Formula, Case, Functional, Silicon–nitrogen separation along the bond to the leaving group [Å], abs(ν_imag) [cm-1], Si-O distance (forming bond) [Å], Angle θ between the incipient bond and the bond to the leaving group (LG) [°]
the third transition state in the aqueous cleavage of the Si-N bond of Si(NH2)2F-NHSiH3 (a cluster model of silicon nitride) by water (helped by H3PO4), "3 further explicit waters, etchant at 1 mol/L, associative path; at this point: Si-O forms", B3LYP-D4/C-PCM, 1.729, 70, 2.965, 169
silicon nitride cluster model Si(OH)3-NH2 at the first transition state of its H2SO4-facilitated Si–N hydrolysis in water, "3 further explicit waters, etchant at 1 mol/L, its parts already together, associative path; at this point: Si-O forms", B3LYP-D4/C-PCM, 1.860, 146, 2.302, 178